ordered Mg0.5Cd0.25Hg0.25Te [Cm, no. 8] (-0.75% biaxial strain in the (001) plane) was studied in GGA-PBEsol, where its lattice parameter along the a axis equals 15.08 Å, its b-axis length equals 4.561 Å, its unit cell dimension c equals 7.958 Å, its mass per unit volume equals 5.367 g/cm3, its mean nearest-neighbour (NN) spacing equals 2.787 Å and its minimum first-shell distance around Te equals 2.773 Å.
ordered Si0.5Ge0.5 [P3m1, no. 156] was studied in GGA-PBEsol, where its lattice parameter along the a axis equals 3.909 Å, its unit cell dimension c equals 12.84 Å, its mass per unit volume equals 3.937 g/cm3, its mean nearest-neighbour (NN) spacing equals 2.391 Å, its minimum first-shell distance around Ge equals 2.385 Å and its distance from Ge to its farthest first-shell neighbor equals 2.418 Å.